Computed values

Q: What does DFT-PBEsol give for RbPbI3 in Cmcm?
A: The bulk modulus is 16 GPa.

Task: estimate the GFN1-xTB (tight binding) result for Si5Sn in P3m1, No. 156.
Answer: shear modulus (Hill average) 34.61 GPa, Young's modulus (Hill average) 90.19 GPa, elastic constant C11 123.7 GPa, elastic constant C12 52.43 GPa, elastic constant C13 46.06 GPa and elastic constant C33 151.2 GPa

Task: estimate the DFT-PBEsol result for GeO4Sn in Cmmm, No. 65 (uniaxially strained by +1.2% along [010]).
Answer: computed smallest direct gap 0.917 eV

Task: estimate the MACE-MPA-0 (machine-learned potential) result for Th2Zn17 in R-3m, No. 166.
Answer: shear modulus (Hill average) 48.45 GPa, Young's modulus (Hill average) 123.5 GPa, elastic constant C11 155.6 GPa, elastic constant C12 62.21 GPa, elastic constant C13 55.05 GPa and elastic constant C33 166.9 GPa